Formula, Case, Functional, Remark, ⁶⁷Zn quadrupole coupling constant (C_Q) [MHz], Asymmetry η_Q of the quadrupole coupling tensor
amorphous-phase InGaZnO₄, "Zn atom (bonded to 4 O at 1.87 to 2.13 Å), pristine, quenched model 8", DFT (r2SCAN), such values missed their lab check; a learned potential made the glass, 29.1, 0.77